Simulation summary

We ran r2SCAN+rVV10 on the band of the twist of NH2 bonded to Hf and Si (the higher in wavenumber of 2 such; one mode per cell) at the reacting site after the step N-H* + HfCl4 → N-HfCl3* + HCl on NH<sub>2</sub>-terminated α-cristobalite SiO<sub>2</sub>(101) (4.9 NH<sub>2</sub>/nm²) (1.6 nm² cell) (remark: not checked against measurements; one of several forms of this termination; the product may have lower forms) and found that its infrared intensity (per cell, field normal to the surface) is 7.6 km/mol.

When the band of the skeletal bend at N bonded to two C and Mo (mixed with the skeletal bend at Mo bonded to three N and Si; Mo-N stretch of N bonded to two C and Mo; one mode per cell) at the reacting site after the step Si-H* + Mo(NtBu)2(NMe2)2 → Si-Mo(NtBu)2(NMe2)* + HNMe2 on Si(100)-(2×1), with one H on each dimer atom (1.2 nm² cell) is calculated with r2SCAN+rVV10 (remark: not checked against measurements; the product may have lower forms; less sure, as it couples to atoms that were held), the infrared intensity (per cell, field normal to the surface) is 0.0 km/mol.

We ran PBEsol on the band of the up-and-down vibration of H bonded to three Mo (mixed with the in-plane vibration of H bonded to three Mo; one mode per cell) at the reacting site after the step BH3 → BH2* + H* on bare Mo(110) (1.1 nm² cell) (remark: not checked against measurements; the product may have lower forms) and found that its infrared intensity (per cell, field normal to the surface) is 0.6 km/mol.

We ran r2SCAN+rVV10 on the band of the bend of OH bonded to two Al and Hf (mixed with the bend of OH bonded to two Al; the higher in wavenumber of 2 such; one mode per cell) at the reacting site before the step O-H* + (O)2HfCl2* → (O)3HfCl* + HCl (earlier: HfCl4 binds at O-H and loses Cl as HCl, then the grafted group loses Cl as HCl to another O-H) on hydroxylated α-Al<sub>2</sub>O<sub>3</sub>(0001) with a bridging OH density of 15.3 nm⁻² (1.4 nm² cell) (remark: not checked against measurements) and found that its infrared intensity (per cell, field normal to the surface) is 0.2 km/mol.

When the band of the antisymmetric deformation of CH3 bonded to Si (6 modes per cell) at the reacting site after the step S-H* + SiMe3(NMe2) → S-SiMe3* + HNMe2 on (2×1)-reconstructed Ge(100) surface with each dimer capped by one SH and one H and all SH on the same side of the row (1.3 nm² cell) is calculated with r2SCAN+rVV10 (remark: not checked against measurements; the product may have lower forms), the infrared intensity (per cell, field normal to the surface) is 7.7 km/mol.

When the band of the skeletal bend at N bonded to two C and two Ir (mixed with the skeletal bend at Ir bonded to 9 Ir and N; the 3rd highest in wavenumber of 3 such; one mode per cell) at the reacting site before the step SiMe3* → SiMe2* + Me* (earlier: SiMe3(NMe2) dissociates at its bond to NMe2) on bare Ir(111) (1.0 nm² cell) is calculated with rev-vdW-DF2 (remark: not checked against measurements), the infrared intensity (per cell, field normal to the surface) is 0.0 km/mol.

We ran r2SCAN+rVV10 on the band of the antisymmetric Si-N stretch of NH bonded to two Si (one mode per cell) on amorphous Si3N4 with 4.3 F and 4.3 NH per nm² (1.2 nm² cell) (remark: not checked against measurements; one small patch, and a learned potential made the glass) and found that its infrared intensity (per cell, field normal to the surface) is 0.3 km/mol.

We ran HSE06-D3(BJ) on the band of the bend of OH bonded to two Zr (mixed with the antisymmetric Zr-O stretch of OH bonded to two Zr; symmetric Zr-O stretch of OH bonded to two Zr; the 4th highest in wavenumber of 4 such; 5 modes per cell) on hydroxylated (001)-oriented monoclinic ZrO<sub>2</sub> surface with 7.5 × 10¹⁴ bridging OH/cm² (1.1 nm² cell) (remark: not checked against measurements; less sure, as it couples to atoms that were held) and found that its infrared intensity (per cell, field normal to the surface) is 13 km/mol.

When the band of the rock of CH3 bonded to Si (mixed with the bend of OH bonded to Al; the higher in wavenumber of 2 such; 4 modes per cell) at the reacting site after the step O-H* + SiMe3(NMe2) → O-SiMe3* + HNMe2 on AlN(10-10) surface with each top-layer Al capped by one OH and each top-layer N by one H (0.9 nm² cell) is calculated with PBEsol (remark: not checked against measurements; the product may have lower forms; rough, from few k-points), the infrared intensity (per cell, summed over both in-plane directions) is 500 km/mol.

When the band of the bend of OH bonded to two Hf (mixed with the skeletal bend at Mo bonded to five F and two O; symmetric Mo-F stretch of F bonded to Hf and Mo; the lower in wavenumber of 2 such; one mode per cell) at the reacting site before the step O-MoF5* + H2O → O-MoF4(OH)* + HF (earlier: MoF6 binds at O-H and loses F as HF) on hydroxylated monoclinic HfO2(-111), with 2.3 terminal OH and 2.3 bridging OH per nm² (1.3 nm² cell) is calculated with r2SCAN+rVV10 (remark: not checked against measurements; other bonds also changed, which the equation doesn't show; less sure, as it couples to atoms that were held), the infrared intensity (per cell, field normal to the surface) is 1.0 km/mol.

We ran r2SCAN+rVV10 on the band of the C-H stretch of CH2 bonded to C and two Rh (mixed with the C-H stretch of CH3 bonded to C; the higher in wavenumber of 2 such; one mode per cell) at the reacting site before the step Et* + H* → C2H6 (earlier: C2H6 dissociates at a bond to H) on uncovered (111) face of rhodium (1.0 nm² cell) (remark: not checked against measurements) and found that its infrared intensity (per cell, field normal to the surface) is 4.4 km/mol.

When the band of the up-and-down vibration of H bonded to three Ru (one mode per cell) at the reacting site after the step OMe* → H2C=O* + H* (earlier: OMe is adsorbed alone) on uncovered (0001) face of ruthenium (1.0 nm² cell) is calculated with PBEsol (remark: not checked against measurements; the product may have lower forms), the infrared intensity (per cell, field normal to the surface) is 0.0 km/mol.